Computed values

Task: estimate the PBE+D3(BJ) result for ZrPtSe₄ (P2/m).
Answer: volume 22 Å³ per atom